Q: What does r2SCAN+rVV10 give for aminated monoclinic HfO2(001), with 3.8 bridging NH2 and 3.8 bridging OH per nm², after replacing 1.9 NH2 per nm² by Br (1.05 nm² cell) (remark: a rebuilt layer, which a real surface needn't reach; from a provisional projection; the starting surface has a lower form)?
A: The mean Br-Hf ICOHP (added Br bonded to 1 Hf) is -3.92 eV and the mean Br-Hf bond order ICOBI (added Br bonded to 1 Hf) is 0.70.

Task: estimate the PBEsol + defect scattering theory result for P on Ru's site in RuAl (Pm-3m) (remark: not checked against measurements).
Answer: residual resistivity in the dilute limit 9.84 μΩ cm per at.%

Q: What does r2SCAN+rVV10 give for a SrTiO₃–SrHfO₃ perovskite superlattice with (110) orientation (1 and 1 cation planes in turn, stress-free, space group P21) (remark: not checked against measurements)?
A: The largest displacement of O from its ideal site is 0.33 Å.

Q: What does scalar-relativistic MP2 give for a single gas-phase pair of neutral Se and Hf atoms (lowest electronic state found, relative to the separate atoms) (remark: not checked against measurements; lacks spin-orbit coupling, which matters here)?
A: The interaction energy (1 Å apart) is 192.2 eV, the interaction energy (1.1 Å apart) is 122.3 eV, the interaction energy (1.3 Å apart) is 50.88 eV, the interaction energy (1.4 Å apart) is 32.28 eV, the interaction energy (1.5 Å apart) is 19.09 eV and the interaction energy (1.6 Å apart) is 10.13 eV.

Q: What does PBE0-D3(BJ) give for the gas-phase reaction BCl2I → BCl2 + I?
A: The B-I distance to the leaving ligand in the reactant is 2.118 Å, the total Wiberg-Mayer bond order to the leaving ligand is 1.23, the relaxed force constant of the bond that breaks is 230 N/m, the Bader charge on the leaving ligand in the reactant is -0.22 e and the electronic dissociation energy to unrelaxed fragments is 363 kJ/mol.

Task: estimate the HSE06 on r2SCAN geometries result for a Ga atom (bonded to 4 O; 3.35 Å from the defect) at interstitial H (charge -1; as H on metal; nearest metals Ga at 1.8 Å, In at 1.9 Å, In at 2.7 Å, Ga at 2.9 Å and Ga at 3.4 Å) in amorphous indium gallium oxide with an atomic In:Ga ratio of 1:2 (remark: such values missed their lab check; a learned potential made the glass; usually not the lowest form at this charge).
Answer: quadrupole coupling C_Q of ⁷¹Ga -12.9 MHz

Task: estimate the HSE06 result for an O vacancy near the SiO₂/polar-GaN interfaces (5.9 Å into the amorphous SiO2 from interface 2, the N face, (000-1), of GaN against SiO2, at a site bonded to 2 Si) (remark: one site in one model; includes a wider rearrangement of the stack; not converged with the cell's size; this method missed its lab check).
Answer: transition level above valence band of GaN (+2/0) 2.23 eV, transition level below conduction band of GaN (+2/0) 0.98 eV, transition level above valence band of amorphous SiO2 (+2/0) 3.26 eV and transition level below conduction band of amorphous SiO2 (+2/0) 4.22 eV

Task: estimate the PBEsol result for the band of the In-O stretch of OH bonded to Hf and In (mixed with the skeletal bend at Hf bonded to three Cl and two O; skeletal bend at OH bonded to three In; one mode per cell) at the reacting site after the step O-H* + HfCl4 → O-HfCl3* + HCl on hydroxylated bixbyite In2O3(111), with 3.4 bridging OH per nm² (1.8 nm² cell) (remark: not checked against measurements; the product may have lower forms; less sure, as it couples to atoms that were held).
Answer: infrared intensity (per cell, field normal to the surface) 17 km/mol

Task: estimate the transition-state theory on optB88-vdW//r2SCAN+rVV10 result for bis(ethylcyclopentadienyl)ruthenium adsorbed on a full inhibitor layer of 1,2,4-triazole (bound by triazole → C2H3N3*; 3.8 per nm²) on clean Ru(0001) (1.57 nm² cell, gas at 10 Pa) (remark: not checked against measurements; with estimated vibrations).
Answer: log10 of the equilibrium fractional coverage by the intact molecule, ignoring reactions (250 °C) -6.0

Task: estimate the r2SCAN result for an In atom (bonded to 5 O at 2.04 to 2.23 Å) in amorphous In-Ga-Zn oxide (In:Ga:Zn = 4:1:1) (defect-free, quenched sample 4) (remark: such values missed their lab check, which had only other elements; a learned potential made the glass).
Answer: quadrupole coupling C_Q of ¹¹⁵In -208 MHz and field-gradient asymmetry η 0.84

Task: estimate the r2SCAN+rVV10 with HSE06 band edges result for a Tiᵢ center in wurtzite CdS (P6₃mc, no. 186) (remark: not converged with the cell's size; a lower state may be missing; less sure for a partly filled d or f shell).
Answer: transition level above valence band (+2/+1) 2.14 eV and transition level below conduction band (+2/+1) 0.09 eV

Q: What does ωB97M-V/SMD//B3LYP-D4 give for the first transition state in the aqueous cleavage of the Ge-Ge bond of Ge(GeH3)3-GeH3 (a cluster model of germanium) by OH⁻ (3 further explicit waters, etchant at 1 mol/L, direct path with no adduct; at this point: Ge-O forms, Ge-Ge breaks and H transfer)?
A: The Ge-Ge Wiberg bond order (bond to the leaving group) is 0.59, the intrinsic atomic orbital charge on the central Ge is 0.23 e, the intrinsic atomic orbital charge on the leaving Ge is -0.10 e and the Ge-O Wiberg bond order (forming bond) is 0.36.

Q: What does HSE06 give for a N(Ga) center in wurtzite GaN (charge +1, spin 1/2, about C3v symmetry, nucleus: Ga with 4 N at 1.95 to 1.97 Å, 5.57 Å from the atom with the most spin)?
A: The quadrupole coupling eQVzz/h of ⁶⁹Ga is 6.28 MHz, the field-gradient asymmetry η is 0.00, the net spin on the atom (in its Voronoi cell) is 0.000 electrons and the net p spin on the atom (in its PAW sphere) is -0.001 electrons.

Task: estimate the B3LYP-D4/C-PCM result for the first transition state in the aqueous cleavage of the Si-C bond of Si(OSiH3)(OH)2-CH3 (a cluster model of a low-k organosilicate) by acid hydrolysis with H3O⁺ (3 further explicit waters, etchant at 1 mol/L, dissociative path; at this point: Si-C breaks and H transfer).
Answer: Si-C distance (bond to the leaving group) 1.991 Å and magnitude of the imaginary frequency 587 cm-1

Q: What does HSE06 on r2SCAN geometries give for an added Na atom in a-SiN:H (H content 20 at.%) (charge +1, Fermi level at mid-gap, mean over cells' lowest sites) (remark: not checked against measurements; the glass is a bond-switching model; the guest binds to a flaw of the glass in some cells)?
A: The solution energy (against a free Na atom) is -2.11 eV.

Task: estimate the B2GP-PLYP-D3(BJ)//ωB97X-D3(BJ) result for vapor-phase ReO₂(OH) splitting into neutral ReO₂ and OH fragments (remark: not checked against measurements).
Answer: bond dissociation energy at 0 K 5.35 eV